When H interstitial near the amorphous HfO$_2$/amorphous In$_2$O$_3$ interface (3.0 Å inside a-HfO$_2$ from interface 2, coordinated by 1 O (q = +1) or 3 Hf (q = -1)) is calculated with HISS (remark: one site in one model; shallow levels aren't counted), the q for E$_{VBM}$ ≤ E$_F$ ≤ E$_{CBM}$ in a-In$_2$O$_3$ is 1 e.
When polar orthorhombic (Pca21) HfO2 with Sn on 3.12% of the cation sites and uncompensated vacancies on 3.12% of the O sites (stress-free, one quasi-random Hf31SnO62 cell, uniform polarization reversal with the polar and spacer layers swapping roles) is calculated with DFT (PBEsol) (remark: the same calculation in r2SCAN+rVV10 missed its lab check; another path to the same state is lower; real films switch at far lower fields), the ideal coercive field from the steepest point of the switching energy profile, forward is 15.2 MV/cm and the homogeneous-switching coercive field from the path's steepest slope, backward is 13.5 MV/cm.